r2SCAN+D4 run on AgKSb2S4 (C2), (100) face, 17.1-Å-thick slab finished: ionization energy = 5.13 eV
revPBE+D3 run on ordered Ga0.5Al0.5P (P3m1), (11-20) face, 3.9-Å-thick slab finished: ionization energy = 5.82 eV